Computed values

When the band of the scissor of AsH2 bonded to Ge (one mode per cell) at the reacting site after the step AsH3(g) → AsH2* + H* (at neighbouring atoms of two dimers in one row (bare Ge and bare Ge)) on silicon (001) (clean, 2x1 reconstruction) (computational cell 2.4 nm² in area) is calculated with DFT (PBEsol) (remark: not checked against measurements; the product may have lower forms; rough, from few k-points), the IR band intensity per simulation cell (sum over both field directions parallel to the surface) is 32 km/mol.